{"compound": "C4H4N6S5", "space_group": "P21/c", "method": "rVV10", "mean electron mass [electron masses]": 2.01}
{"compound": "LiTaIrAl", "space_group": "F-43m", "method": "r2SCAN", "mean electron mass [electron masses]": 0.33}
{"compound": "CdZn5S6", "space_group": "R3", "system": "uniaxial strain ε = +1.5% along [11-20]", "method": "PBEsol", "mean electron mass [electron masses]": 0.16}
{"compound": "ordered LaTa0.5Nb0.5O4", "space_group": "P2", "system": "+2.25% shear, axes [100] and [010]", "method": "r2SCAN", "mean electron mass [electron masses]": 2.45}